Simulation summary

We ran TASK on a C vacancy near the SiO2 interface on both polar faces of 4H-SiC (model 3) (depth 3.2 Å in 4H-SiC from interface 2, C-face (000-1) 4H-SiC/SiO2, 4-fold Si-coordinated site) (remark: one site in one model; includes a wider rearrangement of the stack; the carrier is trapped on other atoms nearby; involves a charge that breaks a bond of the interface's own; the same calculation in HSE06 missed its lab check) and found that its ε(0/-2) − E_VBM, 4H-SiC is 2.30 eV.